DFT results

Formula, Symmetry, Case, Method, Result
Ag6CaIn6, "Immm, #71", -, r2SCAN meta-GGA, unscreened plasma energy of free electrons 5.02 eV; least unscreened plasma energy over polarisations 4.56 eV; lowest plasmon 9.56 eV; plasmonic quality −ε1/ε2 at 633 nm 0.86; sunlight absorbed by an opaque piece 26 %; daylight through a 10 nm film 19 %
SbClF10, Pbcm, -, r2SCAN+rVV10, quadrupole coupling size (Cl) 40.1 MHz; highest NQR line (Cl) 20.6 MHz
PdRh8, "I4/mmm, #139", -, r2SCAN meta-GGA, colour CIELAB (L*) 92; colour CIELAB (a*) 0.00; colour CIELAB (b*) 3; colour CIELAB (C*) 3
YFe, P63/mmc, -, r2SCAN+rVV10, bulk modulus 60 GPa
K2Li2NpO4, "C2/m, #12", -, r2SCAN+U, formation energy -2.41 eV/atom
Al2HfRu3, "P4/mmm, #123", ruthenium-99 Mössbauer spectra, r2SCAN meta-GGA, mean isomer shift against Ru metal -0.32 mm/s
AlLa2Zn3, "Imm2, #44", -, r2SCAN meta-GGA, calculated band gap 0.00 eV
Y2PtAu, P21/m, -, r2SCAN meta-GGA, absorption of a small sphere in water (400 to 700 nm) 25 μm²/μm³; absorption of a small sphere in water (700 to 1350 nm) 5.8 μm²/μm³
Cr2Mn3NiO24P6, "P1, #1", -, r2SCAN+U, formation energy -2.23 eV/atom
BaCd2F8Pb, "I-4m2, #119", -, r2SCAN meta-GGA, electron mass (in the ab plane) 2.9 m_e; electron mass (along c) 2.2 m_e
ordered NbAs0.5P0.5, "Imm2, #44", -, r2SCAN meta-GGA, mean interband ε2 from 800 to 2500 nm 28
Fr4O4Pt, "I4/m, #87", -, r2SCAN+rVV10, "electrons per atom (filled shells, Pt 5d) 7.7; band centre from the Fermi level (filled shells, Pt 5d) -4.07 eV; electrons per atom (filled shells, O 2p) 5.1; band centre from the Fermi level (filled shells, O 2p) -2.81 eV"
LaNiRhIn, Pmma, -, r2SCAN meta-GGA, reflectance (450 nm) 49 %; reflectance (550 nm) 49 %; reflectance (633 nm) 55 %; reflectance (650 nm) 56 %
HfWZn4, F-43m, -, r2SCAN meta-GGA, permittivity at 633 nm (ε1) 7.7; permittivity at 633 nm (ε2) 18
CrK2S3, "C2/c, #15", -, HSE06 hybrid DFT, calculated band gap 1.17 eV
BaF6W, "C2/m, #12", -, r2SCAN+U, "sizes of spin moments (with spin-orbit coupling, W) 0.90 μB; net spin moment (with spin-orbit coupling) 1.96 μB per formula unit"
Co6Mo2P3, "Pmmn, #59", -, r2SCAN meta-GGA, plasma frequency 1.84 eV; rms Fermi velocity 1.44 ×10⁵ m/s; resistivity times mean free path 24.4 ×10⁻¹⁶ Ω m²; lowest plasma frequency 1.46 eV; highest plasma frequency 2.22 eV; resistivity times mean free path along best axis 17.5 ×10⁻¹⁶ Ω m²
Al6Hf3V2, "Pmmn, #59", -, r2SCAN meta-GGA, states at Fermi level with spin-orbit coupling 0.48 per eV per atom; cohesive energy with spin-orbit coupling 4.85 eV/atom
CuMgP, "F-43m, #216", -, r2SCAN meta-GGA, electron effective mass 0.46 m_e
Ca3Hf2N6Zr, "C2/m, #12", -, r2SCAN meta-GGA, "electrons per atom (filled shells, Hf 5d) 2.0; band centre from the valence band top (filled shells, Hf 5d) -2.90 eV; electrons per atom (filled shells, Zr 4d) 2.1; band centre from the valence band top (filled shells, Zr 4d) -2.90 eV; electrons per atom (filled shells, N 2p) 4.4; band centre from the valence band top (filled shells, N 2p) -2.26 eV"
PtSiY2, "Amm2, #38", -, r2SCAN meta-GGA, states at Fermi level with spin-orbit coupling 0.56 per eV per atom; cohesive energy with spin-orbit coupling 5.60 eV/atom
MnP2S6, "R3, #146", -, r2SCAN+rVV10, electron mass (in the ab plane) 1.6 m_e; electron mass (along c) 7.5 m_e
AcNRhSi, "P4/nmm, #129", -, r2SCAN meta-GGA, wavelength (dip in reflectance) 650 nm; reflectance (dip in reflectance) 23 %
AsCaPPd2, "I4/mmm, #139", -, r2SCAN meta-GGA, "electrons per atom (filled shells, P 3p) 4.0; band centre from the Fermi level (filled shells, P 3p) -3.74 eV"
MgN5O2P3Sr, "P21/c, #14", -, r2SCAN meta-GGA, elastic constant (C46) -4.1 GPa
Ag2Cl7Zn2, "C2/m, #12", -, r2SCAN+rVV10, electron mass (along b) 0.93 m_e; electron mass (at 11° from the normal to the bc plane) 4.7 m_e; electron mass (at 11° from c) 16 m_e
ordered SrNi2Sb0.5As1.5, "P-4m2, #115", -, r2SCAN meta-GGA, bulk modulus 96 GPa
CaCu2GeS4, "I-42m, #121", -, HSE06 hybrid DFT, calculated band gap 2.52 eV
YPd2Sn2, I4/mmm, -, r2SCAN meta-GGA, absorption of a small sphere in water (400 to 700 nm) 23 μm²/μm³; absorption of a small sphere in water (700 to 1350 nm) 7.4 μm²/μm³
Br8K6Sr, "Fm-3m, #225", -, r2SCAN+rVV10, energy above hull 17 meV/atom; cohesive energy 3.35 eV/atom; density 2.86 g/cm³
C14H12CuN2O8S2, P-1, -, r2SCAN+rVV10, "electrons per atom (filled shells, C 2p) 2.8; band centre from the valence band top (filled shells, C 2p) -4.59 eV; electrons per atom (filled shells, O 2p) 4.8; band centre from the valence band top (filled shells, O 2p) -3.68 eV; electrons per atom (filled shells, S 3p) 1.7; band centre from the valence band top (filled shells, S 3p) -7.30 eV"
CaRh2Ga9, P6/mmm, -, r2SCAN meta-GGA, mean Bader basin volume (Ca) 16.1 Å³; mean Bader basin volume (Rh) 18.5 Å³; mean Bader basin volume (Ga) 18.1 Å³